{"compound": "Mo(CH3NCH2)(ads) on β-Mo2N(001) (Mo/N-term.)", "method": "RPBE//rev-vdW-DF2", "remark": "the same calculation in rev-vdW-DF2 missed its lab check", "energy of formation from Mo(s), CH4(g), NH3(g) and H2(g) [eV]": 4.03}
{"compound": "nitrogen substituting for oxygen in amorphous gallium zinc oxide with Ga:Zn = 1:5", "system": "at an O site originally bonded to Ga at 1.81 Å, Zn at 1.86 Å, Zn at 1.92 Å", "method": "HISS", "remark": "a learned potential made the glass; not checked against measurements, and a related check on crystals missed; a single hole may be bound too weakly; one site in one model; includes a lasting rearrangement of the glass", "correlation energy U [eV]": 0.37}
{"compound": "pristine W(110)", "system": "reaction HfCl4 → HfCl3* + Cl* at a full inhibitor layer of trichloro(propyl)silane (bound by Si(nPr)Cl3 → SiC3H7* + 3 Cl*; 1.3 per nm²), less one molecule per cell,, 1.48 nm² cell", "method": "r2SCAN+rVV10", "transition-state Hf–Cl distance (reacting atoms) [Å]": 2.71, "transition-state Hf–W distance (reacting atoms) [Å]": 2.86, "transition-state Cl–W distance (reacting atoms) [Å]": 2.59}
{"compound": "NiSi", "space_group": "Pnma", "system": "Mo on Si's site", "method": "PBEsol + defect scattering theory", "remark": "not checked against measurements", "Tr(Δρ_0)/(3c) (c → 0) [μΩ cm per at.%]": 49.0}
{"compound": "gas-phase reaction Co(CF3)(CO)4 → Co(CO)4 + CF3", "method": "CCSD(T)//PBE0-D3(BJ)", "remark": "a large T1 diagnostic", "bond dissociation enthalpy at 298 K [kJ/mol]": 229.2}
{"compound": "electron-impact ion-pair formation from gas-phase WSF3 giving WF3⁺ and S⁻", "method": "ωB97M-V//ωB97X-D3(BJ)", "remark": "not checked against measurements; a ground state's spin is unsure; spin-contaminated", "thermochemical threshold E_th(0 K) [eV]": 11.07}
{"compound": "dissociation of adsorbed RuO into adsorbed Ru and O on Ru(0001)", "method": "harmonic transition-state theory on r2SCAN+rVV10//rev-vdW-DF2", "remark": "the same calculation in rev-vdW-DF2 missed its lab check on barriers", "base-10 logarithm of the forward reaction rate constant in s⁻¹ at 200 °C": 9.4, "base-10 logarithm of the forward reaction rate constant in s⁻¹ at 300 °C": 9.8, "base-10 logarithm of the forward reaction rate constant in s⁻¹ at 400 °C": 10.2, "log10 k_b (s⁻¹ per site, unit coverages) at 300 °C": 4.9}
{"compound": "amorphous In-Ga-Zn oxide (In:Ga:Zn = 1:1:2)", "system": "In atom (with a share of the trapped electrons; neighbours O at 2.13, 2.17 and 2.24 Å; nearest metal Zn at 2.61 Å; 1.51 Å from the defect) at an O vacancy (charge 0; the missing O was bonded to 1 In, 1 Ga and 2 Zn; nearest metals In at 1.5 Å, Zn at 2.2 Å, Zn at 2.3 Å, Ga at 2.7 Å and Zn at 3.5 Å)", "method": "r2SCAN", "remark": "not checked against measurements; a learned potential made the glass; with the core hole its sign may differ", "initial-state contribution to the In 1s binding energy shift from the average over In atoms in the defect-free film [eV]": 0.34, "initial-state In 1s core-level shift (CLS) from the same atom's binding energy in the pristine structure [eV]": -0.12}
{"compound": "bare Cu(111)", "system": "tetrakis(dimethylamido)hafnium adsorbed on a full inhibitor layer of pivalic acid (bound by tBuCOOH → C5H9O2* + ½ H2; 3.4 per nm²), 1.48 nm² cell", "method": "r2SCAN+rVV10", "minimum distance between hydrogen atoms of the molecule and hydrogen atoms of the inhibitors [Å]": 2.27, "height of the precursor Hf atom above the topmost heavy atom of the undisturbed layer [Å]": 4.0, "net QTAIM (Bader) charge of the adsorbed species [e]": 0.01}
{"compound": "bare Ir(111) surface", "system": "O atom (in C4CrO4; bonded to C; O-C 1.15 Å; one of 3 alike) of reacted Cr(CO)6 (split into C4CrO4 (on Ir) and 2 × CO (on Ir)), coverage 0.98 per nm²", "method": "PBEsol ΔSCF on r2SCAN+rVV10 geometries", "remark": "its lab check passed, but had no case like this; other products may be lower", "O 1s binding energy (referenced to the Fermi level, calibrated to one measured line) [eV]": 531.74}
{"compound": "NbI2 adsorbed on Si-terminated NbSi2(10-12)", "method": "rev-vdW-DF2", "remark": "the surface itself rearranges", "shortest Nb-Si distance (adsorbate Nb, surface Si) [Å]": 2.50, "shortest Nb-Nb bond length at the adsorbate/surface interface [Å]": 2.82, "shortest I-Nb distance (adsorbate I, surface Nb) [Å]": 2.96, "longest Nb-I bond length in the adsorbate [Å]": 2.86}
{"compound": "wurtzite GaN", "space_group": "P63mc", "system": "interstitial F next to interstitial F, charge -2, atom: F with 5 Ga at 1.91 to 2.45 Å, 4 N at 2.42 to 2.46 Å and 1 F at 2.46 Å, part of the defect", "method": "PBEsol ΔSCF on r2SCAN geometries", "remark": "such values missed their lab check, which had only other elements", "F 1s XPS chemical shift vs. F on the N site (q = +2) [eV]": -3.64}